- cuprite-type silver(I) oxide, neutral vacancy on the oxygen sublattice ($\mathrm{V_{O}}$), in the oxygen-rich limit, using a cell of 48 atoms: PBEsol formation energy 0.50 eV
- ThSbTe (space group P4/nmm), neutral tellurium on the thorium site ($\mathrm{Te_{Th}}$), 24-atom supercell, elemental reference states: r2SCAN formation energy 3.84 eV
- In$_4$Sb$_3$As (space group P$\bar{4}$3m), neutral oxygen interstitial defect ($\mathrm{O_{i}}$), 32-atom supercell, elemental reference states: MACE-MPA-0 (machine-learned potential) (remark: doubtful) formation energy -0.98 eV
- Ge$_{11}$C (space group P3m1), neutral vacancy on the germanium sublattice ($\mathrm{V_{Ge}}$) (site 6 of 11), in the carbon-rich limit, using a cell of 36 atoms: MACE-MPA-0 (machine-learned potential) formation energy 0.90 eV
- TaSi$_4$C$_5$ (space group P3m1), neutral oxygen interstitial defect ($\mathrm{O_{i}}$), 40-atom supercell, elemental reference states: PBE (remark: doubtful: it includes the strain energy of another functional's geometry) formation energy -1.07 eV
- Na$_3$ClI$_2$ (space group P$\bar{3}$m1), neutral sodium self-interstitial ($\mathrm{Na_{i}}$), 24-atom supercell, elemental reference states: PBE formation energy 1.90 eV
- B2 cobalt aluminide, neutral cobalt on the aluminum site ($\mathrm{Co_{Al}}$), in the cobalt-rich limit, using a cell of 32 atoms: LDA (remark: doubtful: it includes the strain energy of another functional's geometry) formation energy 0.79 eV
- GeSi$_7$ (space group R3), neutral vacancy on the silicon sublattice ($\mathrm{V_{Si}}$) (site 1 of 3), in the silicon-rich limit, using a cell of 32 atoms: PET-OMAD-S (machine-learned potential) formation energy 1.38 eV
- Mo$_2$SSe$_3$ (space group P3m1), neutral selenium on the sulfur site ($\mathrm{Se_{S}}$), 24-atom supercell, elemental reference states: LDA (remark: doubtful: it includes the strain energy of another functional's geometry) formation energy 0.58 eV
- W3MoS8 (space group Pmm2), neutral S vacancy (site 3 of 4), 24-atom cell, from the pure elements: PBE+D3(BJ) formation energy 3.44 eV
- MoAl$_5$ (space group P6$_3$22), neutral aluminum on the molybdenum site ($\mathrm{Al_{Mo}}$), in the molybdenum-rich limit, using a cell of 48 atoms: SCAN (remark: doubtful: it includes the strain energy of another functional's geometry) formation energy 2.97 eV
- In$_2$AlPAs$_2$ (space group Cm), neutral aluminum self-interstitial ($\mathrm{Al_{i}}$), 30-atom supercell, elemental reference states: MACE-MPA-0 (machine-learned potential) formation energy 2.07 eV
- Sn$_2$SiGeC$_4$ (space group P$\bar{4}$m2), neutral germanium on the silicon site ($\mathrm{Ge_{Si}}$), 32-atom supercell, elemental reference states: PBEsol formation energy 1.07 eV
- CdHgAsI (space group R3m), neutral vacancy on the mercury sublattice ($\mathrm{V_{Hg}}$), 28-atom supercell, elemental reference states: PBE formation energy 0.85 eV
- ZnSiN2 (space group R3m), neutral Si vacancy, 28-atom cell, from the pure elements: r2SCAN+D3(BJ) (remark: doubtful: it includes the strain energy of another functional's geometry) formation energy 5.51 eV
- Sr2SbCl (space group P3m1), neutral Sb vacancy, 36-atom cell, from the pure elements: PBEsol formation energy 3.16 eV